r2SCAN+rVV10 predicts that a substrate-free HfO₂ film 6 cation layers thick, cut parallel to the (110) plane of the tetragonal P42/nmc crystal (indexed with a = 3.6 Å, b = 3.6 Å, c = 5.2 Å, coverage of 2 HCl per 26 Å² on each surface) (remark: not checked against measurements; it may have no barrier to the lower form; only metastable) has a surface stress f along the 5.04 Å cell axis (f > 0 for tension) of -2.65 N/m, a surface stress ⊥ 5.04 Å cell edge (+ tensile, − compressive) of 0.02 N/m and an absolute shear surface stress along the 5.04 Å lattice vector of 0.02 N/m.